## Cu in Fm-3m, no. 225, Br_i, under 1 bar each of HBr and H2, if no compound forms
r²SCAN+rVV10 on rescaled r²SCAN geometries results
remark: not checked against measurements; the small cell strains the interstitial, raising its energy
log10 of the solubility in Br atoms per host atom (100 °C): -87.4
log10 of the solubility in Br atoms per host atom (400 °C): -50.1
log10 of the solubility in Br atoms per host atom (800 °C): -32.6

## GaSb (F-43m) with Ca on 3.12% of the Ga sites (5.5×10²⁰ cm⁻³), periodic array of neutral dopants, at the undoped r2SCAN+rVV10 lattice, site symmetry 3m, no spin-orbit coupling
LAK on r²SCAN geometries results
remark: not checked against measurements; another form is close in energy, and other methods may prefer it
dopant scattering potential for holes (rms matrix element times cell volume, between states 0.52 Å⁻¹ apart and 0.30 eV from the band edge): 94 eV Å³

## intermediate formed when ReF6 undergoes gas-phase ligand exchange with AlI3 to yield ReF5I and AlFI2, doublet, with both the old and the new bonds
PW6B95-D3(BJ)//ωB97X-D3(BJ) results
remark: not checked against measurements; strong spin-orbit coupling is left out
enthalpy at 298 K relative to the separated reactants: -31.5 kJ/mol

## hydroxylated wurtzite ZnO(0001) (5.6 bridging OH/nm²), surface Zn atom (bonded to 4 O; 1.3 Å below the adsorbate-free surface's top heavy atom; one of 2 alike) beside intact adsorbed Cl2, coverage 0.92 per nm²
HSE06 ΔSCF on r²SCAN+rVV10 geometries results
remark: its lab check passed, but had no case like this; the slab has an unscreened polarization field; partly dissociated, with a bond stretched by over 18%; the slab's own field lowers the top's lines by roughly 0.2 eV against the substrate's; at best metastable, as a reacted form is lower; a bond of the surface opens
core-level Zn 2p3/2 binding-energy shift (relative to the substrate's own line): 0.71 eV

## amorphous indium gallium zinc oxide with an atomic ratio of In:Ga:Zn = 1:3:6, Ga atom (bonded to 4 O; 2.75 Å from the defect) at interstitial H (charge +1; as a hydroxyl; nearest metals Zn at 2.3 Å, Zn at 2.4 Å, Zn at 2.5 Å, Ga at 2.8 Å and Zn at 2.8 Å)
HSE06 on r²SCAN geometries results
remark: such values missed their lab check; a learned potential made the glass
quadrupole coupling C_Q of ⁷¹Ga: 21.1 MHz

## amorphous indium gallium zinc oxide with an atomic ratio of In:Ga:Zn = 2:1:2, O atom (neighbours Ga at 1.85 Å (which has 5 O), Zn at 1.97 Å (4 O), In at 2.20 Å (6 O), In at 2.58 Å (6 O)), defect-free, quenched sample 6, 1 eV broadening, energy scale calibrated to ZnO's measured peak
r²SCAN with half a core hole results
remark: such values missed their lab check; a learned potential made the glass
onset of the O K-edge absorption (where the cross-section reaches 0.25 Mb): 531.97 eV
centroid of the O K-edge absorption (over 528 to 548 eV): 538.86 eV
peak energy of the O K-edge absorption (1st of 3 peaks): 534.2 eV
peak energy of the O K-edge absorption (2nd of 3 peaks): 539.1 eV
peak energy of the O K-edge absorption (3rd of 3 peaks): 542.3 eV

## aqueous reaction HF + H16GeOSi9 (SMILES O[Si]12[SiH2][SiH]3[SiH2][SiH]([SiH2][SiH]([SiH2]3)[GeH2]1)[SiH2]2) → H17FGeOSi9 (SMILES O[Si]1(F)[SiH2][SiH]2[SiH2][SiH]([GeH3])[SiH2][SiH]([SiH2]2)[SiH2]1), undissociated molecules at 1 mol/L in pure water, no explicit solvent
ωB97M-V/SMD//B3LYP-D4 results
remark: checked against only a few measurements; the continuum hydrates HF too weakly
Gibbs energy of reaction at 25 °C: -75.9 kJ/mol
electronic energy of reaction: -107.8 kJ/mol

## β-Si3N4(0001) with NH2 at 6.0 × 10¹⁴ cm⁻² and NH at 6.0 × 10¹⁴ cm⁻², reaction N-SiMe(NMe2)2* + NH3 → N-SiMe(NH2)(NMe2)* + HNMe2 (co-reactant's ligand exchange; following N-H* + SiMe(NMe2)3 → N-SiMe(NMe2)2* + HNMe2; the grafted Si is bonded to one NH of the surface), 1.50 nm² cell
transition-state theory on r²SCAN+rVV10 results
remark: this method missed its lab check on barriers
log10 of the rate of crossing the barrier in s⁻¹ (from the gas at 1 Torr, per free site, 100 °C): -14.8
log10 of the rate of crossing the barrier in s⁻¹ (from the gas at 1 Torr, per free site, 200 °C): -11.4
log10 of the rate of crossing the barrier in s⁻¹ (from the gas at 1 Torr, per free site, 300 °C): -9.1
log10 of the rate of crossing the barrier in s⁻¹ (from the gas at 1 Torr, per free site, 400 °C): -7.5
log10 of the rate constant of crossing the barrier in s⁻¹ (from the adsorbed state, 100 °C): -10.4
log10 of the rate constant of crossing the barrier in s⁻¹ (from the adsorbed state, 200 °C): -5.9

## clean Ru(0001), band of the bend of CH bonded to two C and Ru (mixed with the C-C stretch of CH bonded to two C and Ru; the 3rd highest in wavenumber of 6 such; 3 modes per cell) at the reacting site after the step RuCp2 → C10H9Ru* + H* (RuCp2 dissociates at a C-H bond of a ring), 1.0 nm² cell
rev-vdW-DF2 results
remark: such values missed their lab check in r2SCAN+rVV10; the product may have lower forms
harmonic wavenumber (intensity-weighted mean): 1037 cm-1

## surface reaction cyclo[CH2CH2CH2CH2CH2CH2CH2CH]ad → cyclo[CH2CH2CH2CH2CH2CH2CHCH]ad + Had on Al/Cu-terminated θ-CuAl2(101)
rev-vdW-DF2 results
remark: this method missed its lab check
activation barrier from the adsorbed reactant: 1.14 eV

## gaseous PtO(CH3)2(CO)
ωB97M-V//ωB97X-D3(BJ) results
ground-state spin multiplicity: 1

## clean Al(111), band of the rock of CH3 bonded to N (the 2nd highest in wavenumber of 3 such; one mode per cell) at the reacting site before the step SiMe3* → SiMe2* + Me* (earlier: SiMe3(NMe2) dissociates at its bond to NMe2), 1.1 nm² cell
GGA-PBEsol results
remark: not checked against measurements
infrared intensity (per cell, field normal to the surface): 0.1 km/mol

## electron-impact cracking of PH2(NiPr2) gas to PH2⁺ + NiPr2 + 2e⁻
B2GP-PLYP-D3(BJ)//ωB97X-D3(BJ) results
remark: not checked against measurements
thermochemical threshold energy at 0 K: 12.49 eV

## CdS in F-43m, no. 216, in tension along [111], other stresses relaxed
GGA-PBEsol results
true tensile stress (at 1% tensile strain): 0.70 GPa
true tensile stress (at 2.5% tensile strain): 1.79 GPa
true tensile stress (at 5% tensile strain): 3.65 GPa
true tensile stress (at 7.5% tensile strain): 5.58 GPa
true tensile stress (at 10% tensile strain): 7.47 GPa
true tensile stress (at 12.5% tensile strain): 9.20 GPa

## H-decorated V_O near the interface of SiO2 on Si0.75Ge0.25(110) strained to match Si, 0.3 Å into the amorphous SiO2 from interface 1
HSE results
remark: one site in one model; includes a wider rearrangement of the stack; not checked against measurements
binding energy (positive if bound) relative to a free H atom (charge -1 before and after): 3.29 eV

## Ge–Ge bond scission by OH⁻ in water for the germanium model cluster Ge(GeH3)(OH)2–GeH3, 1 further explicit water, etchant at 1 mol/L, associative path
ωB97M-V/SMD//B3LYP-D4 results
remark: this method missed its lab check; with so few waters the separated reactants lie too high, so the etchant seems too reactive
Gibbs energy of the product complex relative to the separated reactants (25 °C): -13.7 kJ/mol

## 3C-SiC in F-43m, no. 216, Ca_C, charge +2, Ca relaxed off the site, no free-carrier scattering
r²SCAN + T-matrix and Boltzmann transport results
remark: this method missed its lab check on dopants that give free carriers; the defect's scattering is probably a little low; may not be converged in the phonon mesh
threshold defect concentration (lowering the lattice thermal conductivity at 300 K by 10%): 2.1e+18 cm⁻³
threshold defect concentration (lowering the lattice thermal conductivity at 300 K by 50%): 4.2e+19 cm⁻³

## AlN(0001) slab with a mixed top termination of 75% Al–OH and 25% Al–H2O, N atom (in C8H26HfN4; bonded to 2 C and Hf; one of 2 alike) of reacted Hf(NMe2)4 (turned into C8H26HfN4 (with H2 from the slab, on O)), coverage 1.00 per nm²
r²SCAN ΔSCF on r²SCAN+rVV10 geometries results
remark: not checked against measurements; the slab has an unscreened polarization field; the surface is metastable, as it has a lower form; other products may be lower
core-level N 1s binding-energy shift (relative to N bonded to 2 C and Hf in gaseous Hf(NMe2)4): 0.68 eV
initial-state part of the N 1s shift (relative to N bonded to 2 C and Hf in gaseous Hf(NMe2)4): 1.59 eV
final-state (screening) part of the N 1s shift (relative to N bonded to 2 C and Hf in gaseous Hf(NMe2)4): -0.91 eV

## InP in F-43m, ordered alloy with Al on 1 of 8 In sites, neutral In7AlP8 cell of symmetry F-43m, in tension along [111], other stresses relaxed
r²SCAN results
strain energy (at 1% tensile strain): 0.9 meV/atom
strain energy (at 2.5% tensile strain): 5.7 meV/atom
strain energy (at 5% tensile strain): 22.2 meV/atom
strain energy (at 7.5% tensile strain): 48.8 meV/atom
strain energy (at 10% tensile strain): 84.2 meV/atom
strain energy (at 12.5% tensile strain): 126.5 meV/atom

## aqueous Mo-O scission with F⁻ as the etching species (MoO2(OH)-OMoO2OH cluster for MoO3), 4 further explicit waters, etchant at 1 mol/L, a path on which the metal first binds the new group
ωB97M-V/SMD//B3LYP-D4 results
remark: this method missed its lab check; the change with temperature is unreliable; the metal has fewer neighbors than in many solids, so may react far more easily than its film; the metal may hold too few waters; ωB97M-V's barriers on metals are below measured ones; forms with a further bridge, which can be much lower, were left out
Gibbs energy barrier at 80 °C (largest rise from the reactants or any minimum reached first): 41.9 kJ/mol
log10 of the Eyring rate per bond in s⁻¹ (80 °C, 1 mol/L of etchant): 6.7

## Sn-doped GaSb (F-43m, 6.25% of Ga sites substituted, 1.1×10²¹ cm⁻³), periodic array of neutral dopants, at the undoped r2SCAN+rVV10 lattice, no spin-orbit coupling
LAK on r²SCAN geometries results
remark: not checked against measurements
shift of the valence band edge on doping (aligned at the host's cores): -0.065 eV
spectral weight kept by the valence band edge: 99 %
share of the valence band edge on Sn: 1.6 %
shift of the conduction band edge on doping (aligned at the host's cores): -0.095 eV
spectral weight kept by the conduction band edge: 96 %
share of the conduction band edge on Sn: 4.9 %

## (2×1)-reconstructed Si(100) surface with each dimer capped by one NH2 and one H and all NH2 on the same side of the row, band of the N-C stretch of CH2 bonded to C and N (mixed with the C-C stretch of CH3 bonded to C; wag of NH2 bonded to Hf and Si; the lower in wavenumber of 2 such; one mode per cell) at the reacting site after the step N-H* + Hf(NEtMe)4 → N-Hf(NEtMe)3* + HNEtMe, 1.2 nm² cell
r²SCAN+rVV10 results
remark: the product may have lower forms
mean length of the stretching bonds: 1.456 Å
Cartesian force constant between the bond's two atoms (along the bond): 18.5 eV/Å²
share of the named motion in the band: 23 %

## low quartz (SiO2), C_Si–V_O complex, net spin 0 μB at charge 0 and 1 μB at charge -1, in a metastable form at charge 0
DD-r²SCAN results
remark: it has rearranged away from the named sites
transition level above valence band (0/-1): 6.78 eV
transition level below conduction band (0/-1): 3.80 eV

## gaseous Hf(OiPr)3, name: triisopropoxohafnium
binary-encounter-Bethe (BEB) theory on G0W0 levels//ωB97X-D3(BJ) results
remark: not checked against measurements
electron-impact ionization rate coefficient (Maxwellian electrons, kT = 2 eV): 1.8e-15 m³/s
electron-impact ionization rate coefficient (Maxwellian electrons, kT = 3 eV): 9.9e-15 m³/s
electron-impact ionization rate coefficient (Maxwellian electrons, kT = 5 eV): 5.4e-14 m³/s
electron-impact ionization rate coefficient (Maxwellian electrons, kT = 10 eV): 2.6e-13 m³/s

## α-Al2O3 in R-3c, Ge on Al's site next to N on O's site, charge +1, spin 1/2, about C1 symmetry, nucleus: Al with 5 O at 1.86 to 1.98 Å and 1 N at 1.92 Å, 1.92 Å from the atom with the most spin
HSE results
remark: the isotropic part lacks core polarization
principal ²⁷Al hyperfine value (smallest in size): -18.9 MHz
principal ²⁷Al hyperfine value (middle in size): -22.3 MHz
principal ²⁷Al hyperfine value (largest in size): -22.5 MHz

## HCOO on Cl-precovered Rh(211) (5.6 Cl/nm²), 1.07 nm² cell
rev-vdW-DF2 results
remark: this method missed its lab check on clean surfaces
formation energy (against H2O(g), CH4(g) and H2(g)): 1.63 eV
change in adsorption energy from the clean surface (positive if weaker): 0.93 eV

## TiSi growth by thermal ALD from sequential pulses of TiCl4 and SiH3CH3 on Si-terminated TiSi(210) (indexed with b < c < a), doses: 10 Pa for 2 s then 100 Pa for 10 s, with 5 s purges
a mean-field microkinetic model on rev-vdW-DF2 (worse than guessing on published processes) results
remark: this model missed its lab check; saturation is unsure, as dense layers rebuild the surface; no growth of TiSi, with solid C favoured; that may be false, as this functional puts deposition too far uphill
net Si growth per cycle (400 °C): 0.00 atoms/nm²
net Ti growth per cycle (400 °C): 0.00 atoms/nm²

## TiB2 in P6/mmm, no. 191, Zr_Ti, rich limits set by the pure elements or spontaneous vacancies, ignoring other compounds
r²SCAN results
remark: not checked against measurements; may not be converged with the cell's size
solution energy (Ti-rich, Zr from bulk Zr): 0.75 eV
solution energy (B-rich, Zr from bulk Zr): -2.61 eV

## Si-O bond-breaking step in wet etching of SiO2 (modeled by the Si(OH)2F-OSiH3 cluster) by liquid water, 6 further explicit waters, in pure water, associative path
LC-ωPBE-D3(BJ)/SMD//B3LYP-D4 results
remark: this method missed its lab check; the change with temperature is unreliable
log10 of the Eyring rate per bond in s⁻¹ (80 °C, in pure water): 4.2
log10 of the Eyring rate per bond in s⁻¹ (160 °C, in pure water): 3.9

## gaseous Co(CF3)(CO)3⁺, doublet, cation of: tricarbonyl(trifluoromethyl)cobalt
ωB97X-D3(BJ) results
zero-point energy: 1.056 eV

## gaseous VO(OEt)3⁻, doublet, anion of: triethoxooxovanadium
ωB97X-D3(BJ) results
shortest V-O distance (center to ligand): 1.603 Å
longest V-O distance (center to ligand): 1.884 Å
smallest O-V-O angle: 98 degrees
largest O-V-O angle: 118 degrees

## freestanding Hf0.5Zr0.5O2 membrane with (001) faces and 6 cation layers, derived from the polar oIII polymorph (Pca2_1), polar axis c, Hf and Zr in alternate planes, 1×2 cell, with 2 × (OH⁻ added on the positive face and H⁺ added on the negative face), doped with 2 Lu for Hf and 1 O vacancy per 53 Å² cell, dopants in the outermost cation layer at the polarization's positive face
one-shot HSE06 on r²SCAN+rVV10 orbitals and geometries results
remark: not checked against measurements; includes a lasting rearrangement of the host; sensitive to the arrangement of H; the k-mesh can miss a band edge; 4f levels left out
ionisation energy (polarization's positive face): 7.70 eV
ionisation energy (polarization's negative face): 6.24 eV
electron affinity (polarization's positive face): 2.78 eV
electron affinity (polarization's negative face): 1.31 eV
calculated band gap (counting any surface states): 4.92 eV